{"compound": "[Fe(C5H11NO2S)(OH)(H2O)4]2+ in water", "system": "octahedral, sextet, ligand bound by 1 carboxyl O, protonated at amine N; ligand, in any protonation state: L-methioninate", "method": "ωB97M-V/SMD//B3LYP-D4 with no outer waters", "Fe IAO atomic charge [e]": 1.91, "intrinsic atomic orbital charge on the L-methioninate ligand [e]": 0.27, "mean IAO partial charge on the H₂O ligands [e]": 0.10, "IAO charge on the hydroxide ligand [e]": -0.57, "IAO charge on the most positive H [e]": 0.444, "integrated spin density on Fe": 4.31}